Calculated properties

V_O near the HfO$_{2}$/InP(001) interface (In-terminated InP) (1.2 Å into the amorphous HfO2 from interface 1, the upper cation-terminated (001) face of InP against HfO2, at a site bonded to 2 Hf + 1 In) was studied in r2SCAN meta-GGA (remark: one site in one model; a nearby site is lower; a lower state of another sort isn't counted; a lower structure may be missing; the same calculation in HSE06 missed its lab check), where its effective correlation energy U (charge +1) equals -0.14 eV.
H interstitial near the GeO$_{2}$–Ge(110) interface (5.6 Å from interface 2 in a-GeO$_{2}$, bonded to 1 O for q = +1 and to 1 O for q = -1) was studied in HISS (remark: one site in one model; its rebonding leaves an atom further out short of a bond; the H stays a proton, with its electrons on the stack's own atoms; the same calculation in HSE06 missed its lab check), where its effective correlation energy U (charge 0) equals -0.40 eV.
Within r2SCAN meta-GGA, interstitial O near the interface of amorphous La2O3 on amorphous SiO2 (3.2 Å into the amorphous La2O3 from interface 1, bonded to 4 La + 1 O at charge +2, bonded to 4 La at charge -2) (remark: one site in one model; includes a wider rearrangement of the stack; the defect moves or rebonds away from this site; not converged with the cell's size; its depth differs with its charge; the same calculation in HSE06 missed its lab check) is found to have an effective correlation energy U (charge 0) of 0.68 eV and an effective correlation energy U (charge -1) of -0.79 eV.
a Mo vacancy near the amorphous SiO$_{2}$/monolayer MoS$_{2}$ interface (3.1 Å into monolayer MoS$_{2}$ from interface 1, site bonded to 6 S) was studied in HISS (remark: one site in one model; includes a wider rearrangement of the stack; the carrier is trapped on other atoms nearby; a broken-symmetry spin state; the same calculation in HSE06 missed its lab check), where its effective correlation energy U (charge 0) equals 0.95 eV and its effective correlation energy U (charge -1) equals 0.47 eV.
interstitial-type In defect near the boundary of non-crystalline Al$_{2}$O$_{3}$ on non-crystalline InGaZn$_{4}$O$_{7}$ (1.6 Å into amorphous InGaZn$_{4}$O$_{7}$ from interface 2, bonded to 5 O at charge +3 and to 4 O + 1 Zn at charge +1) was studied in TASK (remark: one site in one model; includes a wider rearrangement of the stack; the defect moves or rebonds away from this site; not converged with the cell's size; its depth differs with its charge; the same calculation in HSE06 missed its lab check), where its effective correlation energy U (charge +2) equals -0.88 eV.
a near-interface H_i at the GaN(1$\bar{1}$00)/SiO$_{2}$ interface (0.1 Å from interface 1 in a-SiO$_{2}$, bonded to 1 N for q = +1 and to 1 N for q = -1) was studied in HSE06 hybrid DFT (remark: one site in one model; the H stays a proton, with its electrons on the stack's own atoms; its depth differs with its charge; this method missed its lab check), where its effective correlation energy U (charge 0) equals 0.05 eV.
a Si vacancy near the interface of SiO2 on 4H-SiC(1-100) (1.1 Å into the 4H-SiC from interface 2, at a site bonded to 3 C + 1 O) was studied in HSE06 hybrid DFT (remark: one site in one model; the defect moves or rebonds away from this site; includes a wider rearrangement of the stack; its rebonding leaves an atom further out short of a bond; a broken-symmetry spin state; this method missed its lab check), where its effective correlation energy U (charge 0) equals 0.73 eV and its effective correlation energy U (charge -1) equals -0.27 eV.
interstitial O near the interface of amorphous HfO2 on amorphous In2O3 (1.0 Å into the amorphous In2O3 from interface 1, bonded to 1 Hf + 2 In at charge +2, bonded to 2 Hf + 2 In at charge -2) was studied in r2SCAN meta-GGA (remark: one site in one model; the defect moves or rebonds away from this site; not converged with the cell's size; its depth differs with its charge; the same calculation in HSE06 missed its lab check), where its effective correlation energy U (charge 0) equals 0.97 eV and its effective correlation energy U (charge -1) equals -0.45 eV.
Within r2SCAN meta-GGA, an In vacancy near the interface of Al2O3 on In-terminated InP(001) (6.5 Å into the InP from interface 1, the upper cation-terminated (001) face of InP against Al2O3, at a site bonded to 4 P) (remark: one site in one model; the defect moves or rebonds away from this site; not converged with the cell's size; the same calculation in HSE06 missed its lab check) is found to have an effective correlation energy U (charge 0) of 0.12 eV.
Within r2SCAN meta-GGA, interstitial-type O defect near the boundary of non-crystalline HfO$_{2}$ on non-crystalline Al$_{2}$O$_{3}$ (z = 1.7 Å into a-Al$_{2}$O$_{3}$ (z = 0 at interface 1), bonding neighbors: q = +2, 2 Al + 1 Hf, and q = -2, 3 Al) (remark: one site in one model; includes a wider rearrangement of the stack; its depth differs with its charge; the same calculation in HSE06 missed its lab check) is found to have an effective correlation energy U (charge -1) of -0.39 eV.
a Ge vacancy near the interface of HfO2 on Ge(001) (0.5 Å into the Ge from interface 1, the upper (001) face of Ge against HfO2, at a site bonded to 2 Ge + 2 O) was studied in HSE06 hybrid DFT (remark: one site in one model; includes a wider rearrangement of the stack; not converged with the cell's size; this method missed its lab check), where its effective correlation energy U (charge -1) equals 0.95 eV, its effective correlation energy U (charge -2) equals -0.59 eV and its effective correlation energy U (charge -3) equals 0.18 eV.
N on O's site near the interface of amorphous SiO2 on amorphous InGaZnO4 (1.3 Å into the amorphous InGaZnO4 from interface 1, at a site bonded to 1 Ga + 2 In) was studied in r2SCAN meta-GGA (remark: one site in one model; includes a wider rearrangement of the stack; a lower state of another sort isn't counted; not converged with the cell's size; an unsure charge correction; the same calculation in HSE06 missed its lab check), where its effective correlation energy U (charge +4) equals 0.67 eV.
Within HSE06 hybrid DFT, a near-interface H_i at the GaAs(110)/HfO$_{2}$ interface (5.4 Å into the amorphous HfO2 from interface 1, the upper (110) face of GaAs against HfO2, bonded to 1 O at charge +1, bonded to 2 Hf at charge -1) (remark: one site in one model; the H stays a proton, with its electrons on the stack's own atoms; this method missed its lab check) is found to have an effective correlation energy U (charge 0) of -2.93 eV.
a Ge vacancy near the interface of pseudomorphic Si on Si0.75Ge0.25(001) (at a depth of 7.5 Å in the Si$_{0.75}$Ge$_{0.25}$ from interface 1, with 2 Ge + 2 Si as nearest neighbors) was studied in HSE06 hybrid DFT (remark: one site in one model; a nearby site is lower; a lower state of another sort isn't counted; includes a wider rearrangement of the stack; this method missed its lab check), where its effective correlation energy U (charge -1) equals 0.27 eV.
Within HISS, interstitial H near the interface of SiO2 on relaxed Si0.75Ge0.25(001) (d = 8.6 Å from interface 1 into Si$_{0.75}$Ge$_{0.25}$, q = +1: 2 Si neighbours, q = -1: 1 Si neighbours) (remark: one site in one model; its depth differs with its charge; the same calculation in HSE06 missed its lab check) is found to have an effective correlation energy U (charge 0) of -0.44 eV.
Within r2SCAN meta-GGA, N-doped amorphous Ga-Zn-O (one N_O, Ga:Zn = 1:2) (on O site, pre-defect bond distances 1.85 Å to Ga and 2.01/2.01/2.10 Å to Zn) (remark: a learned potential made the glass; not checked against measurements, and a related check on crystals missed; a single hole may be bound too weakly; one site in one model; may include the glass's own relaxation) is found to have an effective correlation energy U of 0.24 eV.
Within r2SCAN meta-GGA, interstitial H near the interface of pseudomorphic Al0.25Ga0.75As on GaAs(001) (7.0 Å into the GaAs from interface 2, bonded to 1 As + 1 Ga at charge +1, bonded to 1 Ga at charge -1) (remark: one site in one model; its depth differs with its charge; the same calculation in HSE06 missed its lab check) is found to have an effective correlation energy U (charge 0) of -0.73 eV.
interstitial O near the interface of HfO2 on Si(001) (0.9 Å into the amorphous HfO2 from interface 2, the lower (001) face of Si against HfO2, bonded to 1 Hf + 1 Si at charge 0, bonded to 1 Hf + 1 Si at charge -2) was studied in HSE06 hybrid DFT (remark: one site in one model; its rebonding leaves an atom further out short of a bond; the defect moves or rebonds away from this site; this method missed its lab check), where its effective correlation energy U (charge -1) equals -3.11 eV.
Within r2SCAN meta-GGA, molybdenum substituting for aluminum near the interface of amorphous Al$_{2}$O$_{3}$ on amorphous InGaZnO$_{4}$ (within a-Al$_{2}$O$_{3}$, 0.6 Å beyond interface 2, first shell of 4 O) (remark: one site in one model; includes a wider rearrangement of the stack; not converged with the cell's size; an unsure charge correction; the same calculation in HSE06 missed its lab check) is found to have an effective correlation energy U (charge +2) of 0.37 eV.
interstitial H near the interface of amorphous Al2O3 on ZnO(11-20) (0.8 Å into ZnO from interface 1, bonded to 1 O in charge state +1 and to 2 Zn in charge state -1) was studied in HSE06 hybrid DFT (remark: one site in one model; not converged with the cell's size; its depth differs with its charge; this method missed its lab check), where its effective correlation energy U (charge 0) equals -3.76 eV.
Ga-for-As substitution near the interface of pseudomorphic In$_{0.5}$Ga$_{0.5}$As on InP(001) (at a depth of 3.8 Å in the In$_{0.5}$Ga$_{0.5}$As from interface 1, with 2 Ga + 2 In as nearest neighbors) was studied in HSE06 hybrid DFT (remark: one site in one model; this method missed its lab check), where its effective correlation energy U (charge +1) equals 0.23 eV, its effective correlation energy U (charge 0) equals 0.48 eV and its effective correlation energy U (charge -1) equals 0.31 eV.
interstitial-type O defect near the boundary of non-crystalline ZrO$_{2}$ on non-crystalline Al$_{2}$O$_{3}$ (depth 2.7 Å in a-Al$_{2}$O$_{3}$ from interface 1, q = +2: 1 Al and 1 O neighbours, q = -2: 2 Al and 1 Zr neighbours) was studied in HISS (remark: one site in one model; not converged with the cell's size; its depth differs with its charge; the same calculation in HSE06 missed its lab check), where its effective correlation energy U (charge 0) equals 0.67 eV and its effective correlation energy U (charge -1) equals -0.06 eV.
(O$_{2}$)_i in amorphous In–Ga–Zn–O (In:Ga:Zn = 5:1:3) (mean across sites adjacent to voids) was studied in r2SCAN meta-GGA (remark: a learned potential made the glass; not checked against measurements, and a related check on crystals missed), where its effective correlation energy U equals 0.40 eV.
nitrogen vacancy (V_N) in the vicinity of the Al$_{2}$O$_{3}$/Al$_{0.25}$Ga$_{0.75}$N(0001) interface (3.5 Å into Al$_{0.25}$Ga$_{0.75}$N from interface 2, N-polarity (000$\bar{1}$) face of Al$_{0.25}$Ga$_{0.75}$N touching Al$_{2}$O$_{3}$, 4 bonds to Ga) was studied in TASK (remark: one site in one model; the same calculation in HSE06 missed its lab check), where its effective correlation energy U (charge +1) equals 2.61 eV and its effective correlation energy U (charge 0) equals -0.03 eV.
interstitial O in amorphous InGaZnO4 (at a site where it rests at charge 0 as a peroxide ion, with O bonded to Ga at 1.86 Å, Ga at 2.25 Å, and O bonded to Zn at 1.92 Å) was studied in HISS (remark: a learned potential made the glass; not checked against measurements, and a related check on crystals missed; a single hole may be bound too weakly; one site in one model; includes a lasting rearrangement of the glass), where its effective correlation energy U equals -0.28 eV.
Within TASK, a near-interface H_i at the GaN(0001)/Al$_{2}$SiO$_{5}$ interface (N-face (000$\bar{1}$) GaN against a-Al$_{2}$SiO$_{5}$, interface 2, 3.3 Å into the amorphous side, neighbours 1 O (charge +1) or 2 Al (charge -1)) (remark: one site in one model; includes a wider rearrangement of the stack; not converged with the cell's size; the same calculation in HSE06 missed its lab check) is found to have an effective correlation energy U (charge 0) of -4.19 eV.
an interstitial C atom close to the interface between Al$_{2}$O$_{3}$ and 4H-SiC(0001) (1.0 Å into the amorphous Al2O3 from interface 1, the Si face, (0001), of 4H-SiC against Al2O3, bonded to 1 O + 1 Si at charge +2, bonded to 1 Al + 1 H + 1 O + 1 Si at charge -2) was studied in r2SCAN meta-GGA (remark: one site in one model; includes a wider rearrangement of the stack; the defect moves or rebonds away from this site; not converged with the cell's size; the same calculation in HSE06 missed its lab check), where its effective correlation energy U (charge -1) equals 0.50 eV.
an Al vacancy near the interface of Si$_{3}$N$_{4}$ on the polar faces of Al$_{0.25}$Ga$_{0.75}$N (1.4 Å into the Al$_{0.25}$Ga$_{0.75}$N from interface 2 (N-face (000$\bar{1}$) Al$_{0.25}$Ga$_{0.75}$N against Si$_{3}$N$_{4}$), site bonded to 4 N) was studied in HSE06 hybrid DFT (remark: one site in one model; includes a wider rearrangement of the stack; this method missed its lab check), where its effective correlation energy U (charge +2) equals -0.12 eV.
oxygen interstitial (O_i) in a-In-Ga-Zn-O with In:Ga:Zn = 5:1:6 (site that relaxes to a peroxide ion in charge state 0, with one O bonded to two Zn at 1.97 and 1.99 Å and the second O to two In at 2.15 and 2.24 Å) was studied in HSE06 hybrid DFT (remark: a learned potential made the glass; not checked against measurements, and a related check on crystals missed; a single hole may be bound too weakly; one site in one model; includes a lasting rearrangement of the glass; a lower form of another sort isn't counted), where its effective correlation energy U equals -1.44 eV.
nitrogen substituting for oxygen near the interface of amorphous HfO$_{2}$ on amorphous InGaZn$_{4}$O$_{7}$ (0.2 Å from interface 2 in a-InGaZn$_{4}$O$_{7}$, coordinated by 2 Hf and 1 Zn) was studied in HSE06 hybrid DFT (remark: one site in one model; this method missed its lab check), where its effective correlation energy U (charge +1) equals 0.41 eV and its effective correlation energy U (charge 0) equals 0.15 eV.
O interstitial in amorphous In-Zn-O (In:Zn = 2:1) (at a site where it relaxes in charge state 0 to a peroxide ion, with O–In bonds of 2.21 and 2.37 Å on one O and 2.18 and 2.18 Å on the other) was studied in r2SCAN meta-GGA (remark: a learned potential made the glass; not checked against measurements, and a related check on crystals missed; a single hole may be bound too weakly; one site in one model; includes a lasting rearrangement of the glass), where its effective correlation energy U equals -0.70 eV.
Within HSE06 hybrid DFT, As-for-Ga substitution near the interface of Al$_{2}$O$_{3}$ with As-terminated In$_{0.5}$Ga$_{0.5}$As(001) (d = 5.4 Å from interface 2 into In$_{0.5}$Ga$_{0.5}$As, bottom As-terminated (001) face of In$_{0.5}$Ga$_{0.5}$As facing Al$_{2}$O$_{3}$, 4-fold As coordination) (remark: one site in one model; not converged with the cell's size; this method missed its lab check) is found to have an effective correlation energy U (charge -1) of -0.45 eV.